Crystal  Symmetry  Case  lab value  Functional  Computed smallest direct gap [eV]
2H-SiC  P63mc  uniaxial strain ∥ [0001]: -1.5%, transverse dimensions constant  unstrained SiC (cubic, F-43m): smallest direct gap = 6.0 eV (300 K)  HSE06@PBE  4.987
MoSTe  R3m  uniaxial strain ∥ [1-100]: +2%, transverse dimensions constant  -  HSE06@PBE  1.755